Crystal	Case	Functional	Remark	Result
clean (111) surface of copper	reaction C2H5O* + H2 → EtOH + H* at a full inhibitor layer of ethanol (bound by EtOH → C2H5O* + ½ H2; 4.7 per nm²), 1.48 nm² supercell, gas pressure 10 Pa	transition-state theory on rev-vdW-DF2//r2SCAN+rVV10	r2SCAN+rVV10 missed its lab check on layers' densities and losses	kB T² d ln k/dT for the reaction from the adsorbed state at 250 °C 0.44 eV; log k (base 10, k in s⁻¹) for the surface reaction from the adsorbed state at 250 °C 5.4; log10 of the backward rate constant (s⁻¹) at 250 °C 5.4; Ea for desorption of the gaseous product (Arrhenius, 250 °C) 0.36 eV; log10 k_des (k_des in s⁻¹) for the gaseous product at 250 °C 13.0; log10 γ (γ = reaction probability per collision) at 250 °C -7.0
amorphous SiO2 with 4.1 OH per nm²	reaction O-H* + Ru(EtCp)2 → O-Ru(EtCp)* + EtCpH (Ru(EtCp)2 = bis(ethylcyclopentadienyl)ruthenium) at a full inhibitor layer of hexamethyldisilazane (bound by SiMe3(NHSiMe3) + H* → SiC3H9* + SiC3H11N; 2.8 per nm²), less one molecule per cell,, 1.45 nm² cell, gas at 10 Pa	transition-state theory on rev-vdW-DF2//r2SCAN+rVV10	not checked against measurements; one patch of a glass that a learned potential made; the slab has a lower form; with estimated vibrations	kB T² d ln k/dT for the reaction from the adsorbed state at 250 °C 2.30 eV; log k (base 10, k in s⁻¹) for the surface reaction from the adsorbed state at 250 °C -11.0; log10 of the backward rate constant (s⁻¹) at 250 °C 5.8; Ea for desorption of the gaseous product (Arrhenius, 250 °C) 1.01 eV; log10 k_des (k_des in s⁻¹) for the gaseous product at 250 °C 8.0; log10 γ (γ = reaction probability per collision) at 250 °C -24.0
bare Mo(110)	reaction SiPh(OMe)3 → C9H13O3Si* + H* (by C-H scission; SiPh(OMe)3 = trimethoxy(phenyl)silane), 1.12 nm² cell, gas at 10 Pa	transition-state theory on optB88-vdW//r2SCAN+rVV10	r2SCAN+rVV10 missed its lab check on sticking probabilities; crowded by its periodic images; with estimated vibrations	kB T² d ln k/dT for the reaction from the adsorbed state at 250 °C 0.80 eV; log k (base 10, k in s⁻¹) for the surface reaction from the adsorbed state at 250 °C 4.5; log10 of the backward rate constant (s⁻¹) at 250 °C 0.4; log10 γ (γ = reaction probability per collision) at 250 °C 0.0
clean (110) surface of tungsten	reaction FC6H4NH2 → C6H5FN* + H* (by N-H scission), 1.13 nm² supercell, gas pressure 10 Pa	transition-state theory on optB88-vdW//r2SCAN+rVV10	r2SCAN+rVV10 missed its lab check on sticking probabilities	kB T² d ln k/dT for the reaction from the adsorbed state at 250 °C 0.75 eV; log k (base 10, k in s⁻¹) for the surface reaction from the adsorbed state at 250 °C 6.2; log10 of the backward rate constant (s⁻¹) at 250 °C 2.8; log10 γ (γ = reaction probability per collision) at 250 °C 0.0
a-Al2O3 with a surface OH coverage of 7.2 per nm²	reaction [C6H5S]* + MoO2Cl2 → Cl* + [C6H5S]MoO2Cl at a full inhibitor layer of benzenethiol (bound by PhSH + OH* → C6H5S* + H2O; 2.7 per nm²), 1.11 nm² supercell, gas pressure 10 Pa	transition-state theory on HSE06-D3(BJ)//r2SCAN+rVV10	not checked against measurements; from a constrained structure, not a true saddle; one patch of a glass that a learned potential made; the slab has a lower form; with estimated vibrations	kB T² d ln k/dT for the reaction from the adsorbed state at 400 °C 0.33 eV; log k (base 10, k in s⁻¹) for the surface reaction from the adsorbed state at 400 °C 10.8; log10 of the backward rate constant (s⁻¹) at 400 °C 8.6; log10 γ (γ = reaction probability per collision) at 400 °C 0.0
bare Ru(0001)	reaction TiCl4 → TiCl4* (between the inhibitors) at a full inhibitor layer of bis(dimethylamino)dimethylsilane (bound by SiMe2(NMe2)2 → SiC6H17N2* + ½ H2; 1.9 per nm²), 1.57 nm² cell, gas at 10 Pa	transition-state theory on rev-vdW-DF2//r2SCAN+rVV10	not checked against measurements; from a constrained structure, not a true saddle; the adsorbed precursor is ionized, so this holds only at about one per cell; the inhibitors move aside, over an unknown barrier; the top may be a constrained point on the way into the layer; with estimated vibrations	kB T² d ln k/dT for the reaction from the adsorbed state at 250 °C 0.42 eV; log k (base 10, k in s⁻¹) for the surface reaction from the adsorbed state at 250 °C 9.0
pristine (100) surface of TiN	reaction Mo(cht)(CO)3 → C10H7MoO3* + H* (by C-H scission, on the surface's metal atoms; Mo(cht)(CO)3 = tricarbonyl(cycloheptatriene)molybdenum) at a full inhibitor layer of acetic acid (bound by AcOH → C2H3O2* + ½ H2; 5.6 per nm²), 1.78 nm² supercell, gas pressure 10 Pa	transition-state theory on rev-vdW-DF2//r2SCAN+rVV10	not checked against measurements; from a constrained structure, not a true saddle; with estimated vibrations	kB T² d ln k/dT for the reaction from the adsorbed state at 250 °C 3.98 eV; log k (base 10, k in s⁻¹) for the surface reaction from the adsorbed state at 250 °C -27.5; log10 γ (γ = reaction probability per collision) at 250 °C -41.8
a-TiO2 with a surface OH coverage of 4.1 per nm²	reaction O-H* + HfCl4 → O-HfCl3* + HCl at a full inhibitor layer of 3-hexyne (bound by hexyne + H* → C6H11*; 2.7 per nm²), 1.46 nm² supercell, gas pressure 10 Pa	transition-state theory on HSE06-D3(BJ)//r2SCAN+rVV10	not checked against measurements; a higher saddle may lie on the way; an unconfirmed saddle; one patch of a glass that a learned potential made; the rate leaves out the wait in a deeper state, so may be far too fast; with estimated vibrations	kB T² d ln k/dT for the reaction from the adsorbed state at 250 °C 0.88 eV; log k (base 10, k in s⁻¹) for the surface reaction from the adsorbed state at 250 °C 4.6; log10 of the backward rate constant (s⁻¹) at 250 °C 12.7; log10 γ (γ = reaction probability per collision) at 250 °C 0.0